* CuPt-type In0.5Al0.5P: PET-OMat-S+D3(BJ) (machine-learned potential) volume 22.8 Å³ per atom
* ordered La3As1.5P0.5 (Cm, No. 8), +1.5% axial strain in the [100] direction: r2SCAN longest distance from P to its first shell of neighbours 3.054 Å
* In3P2Sb (P3m1, No. 156): LDA (remark: doubtful: it includes the strain energy of another functional's geometry) formation energy -0.12 eV per atom
* In3Ga3As2Sb4 (Pmm2): PBEsol (remark: without LO-TO splitting) highest zone-center phonon 223 cm⁻¹
* NiCoO2 (R-3m), +2.4% biaxial strain in the (0001) plane: r2SCAN volume 9.8 Å³ per atom
* AgMnSc2C (P4/mmm, No. 123): PBEsol magnetic moment 0.00 μB per atom
* MoNbN (P4/nmm, No. 129): MACE-MPA-0 (machine-learned potential) shear modulus (Hill average) 97.64 GPa, Young's modulus (Hill average) 262.0 GPa, elastic constant C11 401.4 GPa, elastic constant C12 252.1 GPa, elastic constant C13 184.7 GPa, elastic constant C33 438.0 GPa
* ordered In0.8Al0.2As0.6Sb0.4 (R3m, No. 160), (0001)-plane biaxial strain: +0.75%: MACE-MPA-0 (machine-learned potential) lowest optical phonon at the zone centre (negative if imaginary) 26.97 cm⁻¹